Formula; Space group; Case; Theory; Remark; Calculated band gap E_g [eV]; measured
Mg2CdGe3O6; Cm; -; PBE0@PBE; -; 3.0; -
ZrSi5N8; Pm; -; HSE06@PBE; -; 4.0; -
Ti2ZrHfO8; Pmm2, No. 25; -; LDA; -; 2.2; -
Fe2OSe; Cmmm, No. 65; biaxially strained by +1% in the (001) plane; optB86b-vdW+U; -; 0.7; -
ordered ZnS0.5Se0.5; P3m1, No. 156; uniaxial ε_[0001] = +1%, ε_⊥ = 0; LDA; -; 1.2; -
Ta2Ca2O7; Fd-3m, No. 227; -; PBEsol; -; 2.3; -
MgBe2P2; P-3m1; -2.4% uniaxial strain along [11-20]; PBEsol; -; 0.3; -
Sr2ZrTiO6; I4/m; -; PBE; -; 2.8; -
Al3B5N8; Pmm2, No. 25; -; LDA; -; 2.7; -
Ge3Si; P-4m2; -0.75% uniaxial strain along [100]; PBE; doubtful: the gap is so narrow that the bands may be crossed or inverted; 0.1; -
C; R-3m; +1.6% biaxial strain in the (0001) plane, other dimensions held; GFN1-xTB (tight binding); -; 0.0; C (diamond, Fd-3m): band gap 5.47 eV (undoped)
ScSb3Se4Te2; R3m, No. 160; uniaxial ε_[0001] = +2%, ε_⊥ = 0; PBE+D3(BJ); -; 0.3; -